formula, system, method, remark, result
"bond-breaking step N₂H₄* → NH₂NH* + H* on chlorine-precovered rhodium (111), 6.0 Cl nm⁻²", supercell area of 1.01 nm², RPBE//rev-vdW-DF2, any barrier to entering the layer is left out, ETS relative to the gas-phase reactant 0.53 eV
bond cleavage in CH₃OH* yielding CH₂OH* and H* on the (0001) facet of Ru after preadsorption of 1.3 C5H4Et per nm², supercell area of 1.59 nm², rev-vdW-DF2, this method missed its lab check on clean surfaces' barriers; any barrier to entering the layer is left out, ETS relative to the gas-phase reactant 0.09 eV
reaction Mo(CH2CHCH2)Cp(CO)2* → Mo(CH2CHCH2)Cp(CO)* + CO* on Mo(110) precovered with 1.7 CH2CHCH2 per nm², supercell area of 1.75 nm², optB88-vdW//rev-vdW-DF2, the same calculation in rev-vdW-DF2 missed its lab check on clean surfaces' barriers, "ETS relative to the gas-phase reactant -4.38 eV; transition-state energy relative to that on the clean surface, both referenced to the gas phase 0.13 eV"
SiI₃N(CH₃)₂_ads → SiI₂N(CH₃)₂_ads + I_ads on silicon-terminated tetragonal MoSi₂(112), -, RPBE//rev-vdW-DF2, -, ETS relative to the gas-phase reactant 0.77 eV
reaction Cu(hfac)2* → Cu(hfac)* + hfac* on Al-terminated θ-CuAl2(001) precovered with 2.7 C2H5 per nm², "1.83 nm² cell, hfac: hexafluoroacetylacetonate", r²SCAN+rVV10//rev-vdW-DF2, the same calculation in rev-vdW-DF2 missed its lab check on clean surfaces' barriers; the surface itself rearranges; DFT didn't follow the whole path, ETS relative to the gas-phase reactant -5.82 eV